We ran HSE06+D3 on a sheet of In2Ga2SSe3 [Pm] (1 layer) (remark: doubtful) and found that its conduction band minimum below the vacuum level is 4.04 eV.
We ran TASK on a sheet of Hf3S2SeTe3 and found that its conduction band minimum below the vacuum level is 4.20 eV.
We ran DFT-LDA on the (100) surface of Al5P3As2 [C2] (8.8 Å film) and found that its conduction band minimum below the vacuum level is 4.87 eV.
When the (100) surface of Sc2S2Se [Immm] (3.7 Å film) is calculated with HSE12s, the conduction band minimum below the vacuum level is 3.80 eV.